Zn substituting for Au in a sheet of Au2BrI (12.5% Zn) was studied in WC (remark: doubtful), where its E_vac − E_F equals 3.91 eV.

The (010) face of monoclinic Sc3PTe (space group P2_1/m) (thickness t = 3.9 Å) was studied in LDA, where its E_vac − E_F equals 3.69 eV.

A (100) surface slab of LaCoNiP2 (roughly 8 Å in thickness, outermost La sites occupied by Y) was studied in HSE06, where its E_vac − E_F equals 4.24 eV.

The (100) surface of Ba8Ca (space group I4/mmm) (12.8 Å film) was studied in r²SCAN, where its E_vac − E_F equals 2.33 eV.

The (100) surface of LaRuGe (space group P4/nmm) (17.2 Å film) was studied in HSE06, where its E_vac − E_F equals 3.23 eV.

A (100) film of Zr4PtCu (about 10 Å thick, with Nb for the outermost Zr) was studied in HSE06, where its E_vac − E_F equals 3.93 eV.

Within r2SCAN+D3(BJ), the (110) face of tetragonal V5Al4 (space group I4/mmm) (thickness t = 18.4 Å) is found to have an E_vac − E_F of 4.64 eV.

The (100) surface of MgY2Ga2 (space group P4/mbm) (7.3 Å film) was studied in LDA, where its E_vac − E_F equals 3.42 eV.

Within PBEsol, the (11-20) face of rhombohedral KZrTe2 (space group R3m) (thickness t = 8.1 Å) is found to have an E_vac − E_F of 3.45 eV.

Within r²SCAN, a (110) surface slab of Pd2AuBi (approximately 9 Å thick) is found to have an E_vac − E_F of 4.61 eV.

Within PBEsol, the (110) face of cubic MgYAuAg (space group F-43m) (thickness t = 7.3 Å) is found to have an E_vac − E_F of 3.50 eV.

Within MS-B86bl, the (010) face of orthorhombic YScIr (space group Pnma) (thickness t = 12.7 Å) is found to have an E_vac − E_F of 3.07 eV.

The (110) face of tetragonal Sc3Ni2Ga (space group P4/mmm) (thickness t = 4.5 Å) was studied in PBEsol, where its E_vac − E_F equals 3.34 eV.

A nanosheet of monoclinic Ta2W3S10 (space group Cm) (thickness 1 layer) was studied in r²SCAN, where its E_vac − E_F equals 5.88 eV.

The (010) surface of AgAl3 (space group Pmmn) (8.0 Å film) was studied in v2-sregTM, where its E_vac − E_F equals 4.43 eV.

Within BEEF-vdW, the (100) face of monoclinic In6GaSn2 (space group C2/m) (thickness t = 6.2 Å) is found to have an E_vac − E_F of 4.28 eV.